Within HSE06, monoclinic HgZn7S6Se2 in Cm is found to have a calculated smallest direct gap of 2.269 eV. Within PBEsol, monoclinic Ni4SiGe3 in Pm is found to have a volume of 12.8 Å³ per atom. K3Bi in Fm-3m (at 2 GPa) was studied in PBEsol, where its electron effective mass equals 0.09 electron masses. orthorhombic Pb2ZrTiO6 in Pmm2 (-1% (010) biaxial strain) was studied in PBE, where its energy relative to the unstrained cell equals 1.477 meV/atom and its mean in-plane stress, positive in tension equals -1.489 GPa.